bare TiN(100), C atom (bonded to 3 H and C; 4.3 Å above the adsorbate-free surface's top heavy atom) of intact adsorbed tBuCOOH, coverage 0.86 per nm²
functional: r2SCAN ΔSCF on r2SCAN+rVV10 geometries
remark: not checked against measurements; at best metastable, as a reacted form is lower
initial-state part of the C 1s shift (relative to C bonded to 3 H and C in gaseous tBuCOOH, a mean over 3 such atoms, after adding the adsorbate-free surface's work function): -0.38 eV

gaseous MoSF2, name: difluorosulfidomolybdenum
functional: binary-encounter-Bethe (BEB) theory on G0W0 levels//ωB97X-D3(BJ)
remark: not checked against measurements
peak electron-impact TICS: 10.6 Å²
electron energy at the ionization cross section maximum: 84 eV

amorphous Ga-Zn oxide (Ga:Zn = 2:1), O atom (bonded to 2 Ga and 1 Zn; 3.13 Å from the defect) at an O vacancy (charge +2; the missing O was bonded to 2 Ga and 1 Zn; nearest metals Ga at 2.1 Å, Zn at 2.1 Å, Ga at 2.5 Å, Zn at 2.8 Å and Ga at 3.1 Å)
functional: r2SCAN meta-GGA
remark: such values missed their lab check; a learned potential made the glass; includes a lasting rearrangement of the glass
¹⁷O C_Q: 5.29 MHz
quadrupolar asymmetry parameter ηQ: 0.27

Ge(100)-(2×1), with one SH and one H on each dimer, and every SH on the same side of the row, O atom (in ClMoO2; bonded to Mo; one of 2 alike) of the adsorbed product of the step S-H* + MoO2Cl2 → S-MoO2Cl* + HCl, coverage 0.78 per nm²
functional: r2SCAN+rVV10
remark: the product may have lower forms
interatomic distance between bonded O and Mo atoms: 1.71 Å
z coordinate relative to the highest non-hydrogen atom of the slab without adsorbate: -1.3 Å